DFT results

1. monoclinic ordered Zr0.5Ti0.5Pd (P21/m): r2SCAN meta-GGA bare plasma frequency ωpl 3.13 eV, rms electron group velocity at EF 2.85 ×10⁵ m/s, resistivity–mean free path product (ρλ) 15.3 ×10⁻¹⁶ Ω m², smallest principal plasma frequency 2.58 eV, largest intraband plasma frequency 3.91 eV, best-axis ρλ 10.1 ×10⁻¹⁶ Ω m²
2. tetragonal Sc9GaAl2 (P4/mmm): r2SCAN meta-GGA bare plasma frequency ωpl 2.72 eV, rms electron group velocity at EF 2.96 ×10⁵ m/s, resistivity–mean free path product (ρλ) 21.7 ×10⁻¹⁶ Ω m², smallest principal plasma frequency 2.56 eV, largest intraband plasma frequency 2.79 eV, best-axis ρλ 20.7 ×10⁻¹⁶ Ω m²
3. orthorhombic SrPdIn4 (Cmcm): r2SCAN meta-GGA bare plasma frequency ωpl 4.97 eV, rms electron group velocity at EF 8.12 ×10⁵ m/s, resistivity–mean free path product (ρλ) 17.3 ×10⁻¹⁶ Ω m², smallest principal plasma frequency 4.17 eV, largest intraband plasma frequency 5.77 eV, best-axis ρλ 13.1 ×10⁻¹⁶ Ω m²
4. monoclinic LaMg3Zn (P21/m): r2SCAN meta-GGA bare plasma frequency ωpl 3.05 eV, rms electron group velocity at EF 3.39 ×10⁵ m/s, resistivity–mean free path product (ρλ) 19.8 ×10⁻¹⁶ Ω m², smallest principal plasma frequency 2.46 eV, largest intraband plasma frequency 3.33 eV, best-axis ρλ 16.9 ×10⁻¹⁶ Ω m²